crystal	space group	theory	result
Au2LiNaGe2	Imm2	r2SCAN	volume 19.0 Å³ per atom
SrAl2Ge2	P-3m1	r2SCAN	formation energy -0.49 eV per atom
Pd4MnCs7I24	Cm	HSEsol	magnetic moment 0.14 μB per atom
VTaO4	I41md	r²SCAN+rVV10	formation energy -2.99 eV per atom